rSCAN predicts that Mg2C3 (Pnnm) (+1% biaxial strain in the (001) plane) has an energy difference ΔE with respect to the unstrained lattice of 1.453 meV per atom and an average in-plane stress (tensile positive) of 2.137 GPa.

PET-OMAD-S (machine-learned potential) gives Bi2Si3O9 (P63/m) (-1.2% uniaxial strain along [1-100]) an energy difference ΔE with respect to the unstrained lattice of 0.717 meV per atom and a longitudinal stress in uniaxial tension (+) or compression (−) of -1.399 GPa.